Calculated properties

We ran PBEsol on HSE06 geometries on the (Sn_Si + Vac_Si) complex in diamond cubic Si in Fd-3m (paramagnetic S = 1/2 center, net charge +1, roughly C2h geometry) (remark: sensitive to the k-mesh) and found that its total spin population on the Si atoms is 0.99 electrons and its total spin population on the Sn atoms is 0.01 electrons.